Crystal  Symmetry  Functional  Bulk modulus B [GPa]
NiPdIn4  P4/mmm  PBEsol  93
In3Al2Ga2SbAs6  Cm  PBEsol  60
In<sub>4</sub>AuSb<sub>4</sub>As  Imm2  PBEsol  48
BeZn<sub>3</sub>S<sub>4</sub>  P-43m  PET-OMat-S (machine-learned potential)  74
Pt<sub>2</sub>RhAl  P4/mmm  HSE06  251
BaMgPt<sub>2</sub>Si  I-4m2  PET-MAD-S 1.6 (machine-learned potential)  83
Sc<sub>3</sub>In<sub>2</sub>GaN<sub>6</sub>  P2/m  PET-OMAD-S (machine-learned potential)  192
Y<sub>6</sub>CN<sub>2</sub>O<sub>3</sub>  C2/m  PBEsol  159